Simulation summary

the gas-phase dissociative electron attachment e⁻ + CH3CF2 → CH3CF⁻ + F, parent molecule: 1,1-difluoroethyl radical by PBE0-D3(BJ)//ωB97X-D3(BJ) (remark: not checked against measurements) => thermochemical threshold energy at 0 K 4.49 eV
gas-phase ion-pair formation e⁻ + P(OMe)2 → P(OMe)⁺ + OCH3⁻ + e⁻ by ωB97M-V//ωB97X-D3(BJ) (remark: not checked against measurements) => thermochemical threshold energy at 0 K 9.95 eV
the gas-phase dissociative electron attachment e⁻ + WOCl4(NHMe2) → WOCl3(NHMe2)⁻ + Cl by PBE0-D3(BJ)//ωB97X-D3(BJ) (remark: not checked against measurements; a ground state's spin is unsure) => thermochemical threshold energy at 0 K 0.93 eV
the gas-phase ion-pair formation e⁻ + ZrH3 → ZrH2⁺ + H⁻ + e⁻ by ωB97M-V//ωB97X-D3(BJ) (remark: not checked against measurements) => thermochemical threshold energy at 0 K 9.23 eV
the gas-phase dissociative ionization e⁻ + Te(tBu)F → Te(tBu) + F⁺ + 2 e⁻ by B2GP-PLYP-D3(BJ)//ωB97X-D3(BJ) (remark: not checked against measurements) => thermochemical threshold energy at 0 K 20.93 eV
electron-induced dipolar dissociation of gaseous GaH(OH$_2$) into H⁻ and Ga(OH$_2$)⁺ by CCSD(T)//ωB97X-D3(BJ) (remark: not checked against measurements) => thermochemical threshold energy at 0 K 7.27 eV
electron-impact ion-pair formation from gas-phase AlH(NCO) yielding AlH⁺ and NCO⁻ by B2GP-PLYP-D3(BJ)//ωB97X-D3(BJ) (remark: not checked against measurements) => thermochemical threshold energy at 0 K 8.48 eV
gas-phase dissociative ionization e⁻ + GeH2(NHMe2) → GeH(NHMe2) + H⁺ + 2 e⁻ by r2SCAN-D4//ωB97X-D3(BJ) (remark: not checked against measurements) => thermochemical threshold energy at 0 K 16.56 eV
the gas-phase dissociative electron attachment e⁻ + HfOI2 → HfOI⁻ + I by PBE0-D3(BJ)//ωB97X-D3(BJ) (remark: not checked against measurements) => thermochemical threshold energy at 0 K 1.71 eV
the gas-phase dissociative electron attachment e⁻ + CrO2Br → CrOBr⁻ + O by ωB97M-V//ωB97X-D3(BJ) (remark: not checked against measurements; unsure, as CCSD(T) disagrees) => thermochemical threshold energy at 0 K 2.13 eV
Br atom elimination from GeH$_2$Br upon gas-phase electron capture to leave the GeH$_2$⁻ anion by PBE0-D3(BJ)//ωB97X-D3(BJ) (remark: not checked against measurements) => thermochemical threshold energy at 0 K 1.45 eV
the gas-phase ion-pair formation e⁻ + NbFCl2 → NbCl2⁺ + F⁻ + e⁻ by ωB97M-V//ωB97X-D3(BJ) (remark: not checked against measurements) => thermochemical threshold energy at 0 K 10.56 eV
dissociative (e,2e) reaction of gas-phase FeI(CO)$_3$ leading to neutral Fe(CO)$_3$ and the I⁺ ion by PBE0-D3(BJ)//ωB97X-D3(BJ) (remark: not checked against measurements; includes a large, rough spin-orbit shift; a ground state's spin is unsure) => thermochemical threshold energy at 0 K 12.86 eV
gas-phase dissociative electron attachment e⁻ + IrCp(CO)(NH3) → Ir(CO)(NH3) + Cp⁻ by PBE0-D3(BJ)//ωB97X-D3(BJ) (remark: not checked against measurements) => thermochemical threshold energy at 0 K 1.21 eV
the gas-phase ion-pair formation e⁻ + MgBr(NH2) → MgBr⁺ + NH2⁻ + e⁻ by CCSD(T)//ωB97X-D3(BJ) (remark: not checked against measurements) => thermochemical threshold energy at 0 K 10.46 eV
gas-phase dissociative ionization e⁻ + SiH3(nPr) → SiH2(nPr) + H⁺ + 2 e⁻ by r2SCAN-D4//ωB97X-D3(BJ) (remark: not checked against measurements) => thermochemical threshold energy at 0 K 17.34 eV
gas-phase ion-pair formation e⁻ + ZrCpCl3 → ZrCpCl2⁺ + Cl⁻ + e⁻ by ωB97M-V//ωB97X-D3(BJ) (remark: not checked against measurements) => thermochemical threshold energy at 0 K 8.02 eV
the gas-phase dissociative ionization e⁻ + furan → C4H3O⁺ (SMILES [c]1ccoc1) + H + 2 e⁻ by PBE0-D3(BJ)//ωB97X-D3(BJ) => thermochemical threshold energy at 0 K 13.82 eV
reaction SiH(OH)$_3$(g) + e⁻ → Si(OH)$_3$⁺(g) + H(g) + 2e⁻ by CCSD(T)//ωB97X-D3(BJ) (remark: not checked against measurements) => thermochemical threshold energy at 0 K 10.85 eV
the gas-phase ion-pair formation e⁻ + SiH2(PH3) → SiH2⁻ + PH3⁺ + e⁻ by B2GP-PLYP-D3(BJ)//ωB97X-D3(BJ) (remark: not checked against measurements) => thermochemical threshold energy at 0 K 9.68 eV
gas-phase dissociative ionization e⁻ + GaMe2(Me-amd) → GaMe2⁺ + Me-amd + 2 e⁻, Me-amd: N,N'-dimethylacetamidinato by PBE0-D3(BJ)//ωB97X-D3(BJ) (remark: not checked against measurements) => thermochemical threshold energy at 0 K 9.95 eV
gas-phase dissociative ionization e⁻ + nPr → C2H5 + CH2⁺ + 2 e⁻, parent molecule: propyl radical by CCSD(T)//ωB97X-D3(BJ) (remark: not checked against measurements) => thermochemical threshold energy at 0 K 14.49 eV
the gas-phase dissociative ionization e⁻ + C2F5I → C2F5 + I⁺ + 2 e⁻, parent molecule: pentafluoroiodoethane by r2SCAN-D4//ωB97X-D3(BJ) => thermochemical threshold energy at 0 K 12.50 eV
ionizing electron–RhH(CO)$_3$ collision producing RhH(CO)$_2$ + CO⁺ + 2e in the gas phase by ωB97M-V//ωB97X-D3(BJ) (remark: not checked against measurements) => thermochemical threshold energy at 0 K 15.61 eV
gas-phase ion-pair formation e⁻ + BF3(py) → BF2(py)⁺ + F⁻ + e⁻, py: pyridine by r2SCAN-D4//ωB97X-D3(BJ) (remark: not checked against measurements) => thermochemical threshold energy at 0 K 8.44 eV
gas-phase dissociative electron attachment e⁻ + MoCl3(OEt) → MoCl3⁻ + OEt by r2SCAN-D4//ωB97X-D3(BJ) (remark: not checked against measurements; a structure keeps a stray imaginary mode) => thermochemical threshold energy at 0 K 1.04 eV
the gas-phase dissociative electron attachment e⁻ + SF4 → SF3 + F⁻ by B2GP-PLYP-D3(BJ)//ωB97X-D3(BJ) (remark: not checked against measurements) => thermochemical threshold energy at 0 K 0.55 eV
the gas-phase dissociative ionization e⁻ + Nb(OEt)4 → Nb(OEt)3⁺ + OEt + 2 e⁻ by ωB97M-V//ωB97X-D3(BJ) (remark: not checked against measurements; a structure keeps a stray imaginary mode) => thermochemical threshold energy at 0 K 9.38 eV
electron-induced dipolar dissociation of gaseous GaI$_2$ into I⁻ and GaI⁺ by PBE0-D3(BJ)//ωB97X-D3(BJ) (remark: not checked against measurements) => thermochemical threshold energy at 0 K 7.25 eV
gas-phase dissociative ionization e⁻ + CuCp(PMe3) → Cu(PMe3)⁺ + Cp + 2 e⁻ by ωB97M-V//ωB97X-D3(BJ) (remark: not checked against measurements) => thermochemical threshold energy at 0 K 8.74 eV
gas-phase dissociative ionization e⁻ + TiCl2(OtBu) → TiCl2 + OtBu⁺ (rearranged) + 2 e⁻ by B2GP-PLYP-D3(BJ)//ωB97X-D3(BJ) (remark: not checked against measurements) => thermochemical threshold energy at 0 K 10.63 eV
gas-phase dissociative electron attachment e⁻ + BMe(PH3) → B(PH3) + CH3⁻ by CCSD(T)//ωB97X-D3(BJ) (remark: not checked against measurements; a ground state's spin is unsure) => thermochemical threshold energy at 0 K 3.46 eV